Simulation summary

LAK on r²SCAN geometries predicts that an O atom (bonded to 3 In; 3.30 Å from the defect) at an O vacancy (charge +2; the missing O was bonded to 4 In; nearest metals In at 2.2 Å, In at 2.5 Å, In at 2.6 Å, In at 2.7 Å and In at 3.1 Å) in amorphous In-Ga-Zn oxide (In:Ga:Zn = 3:1:1) (remark: such values missed their lab check; a learned potential made the glass) has a ¹⁷O quadrupole coupling C_Q (eQV_zz/h) of 4.75 MHz.